Computed values

formula & case & method & remark & segregation energy from a substitutional site in bulk Cu (negative if bound) (most stable site) [eV] \\
\hline
solute Ti atom at the [1-10] symmetric tilt CSL boundary Σ19(331) in FCC Cu & areal solute density 1/1.11 nm⁻² & RPBE & the same calculation in r2SCAN missed its lab check & -0.29 \\